Simulation summary

Crystal  Symmetry  Method  B_0 [GPa]  expt.
CuInSn  P2/m  DFT-PBEsol  63  -
PtPdIn  C2/m  DFT-PBEsol  179  -
B4P2AsSb  P-4m2  PET-MAD-S 1.6 (machine-learned potential)  142  -
LiNbO3-type magnesium metasilicate  -  PET-OMAD-S (machine-learned potential)  231  MgSiO3 (akimotoite): bulk modulus 212 GPa (adiabatic)
ordered SrS₀.₅Te₀.₅  R3̄m  PET-OMAD-S (machine-learned potential)  45  -
Cs2KRuH6  Fm-3m  DFT (LDA)  27  -
Ba₂Mn₄PbGe₃  Amm2  DFT-PBEsol  56  -
HfIr2Si2  I4/mmm  DFT-PBEsol  233  -